Simulation summary

TiTe5 (0 2 1) surface (Cmcm)
functional: r²SCAN+D4
ΔE_H* (functional used in this run): 0.31 eV